TaNbW2Te8 [P-6m2]
functional: rev-vdW-DF2
mass per unit volume: 8.734 g cm⁻³
average nearest-neighbour interatomic distance: 2.775 Å
lattice constant a: 3.613 Å
cell parameter along the c axis: 27.95 Å
average Te-site bond length (3 nearest neighbors): 2.775 Å